{"formula": "frankdicksonite (BaF2)", "xc": "r²SCAN", "formation energy [eV per atom]": -4.19, "observed": "formation enthalpy = -1204 kJ/mol (298 K)"}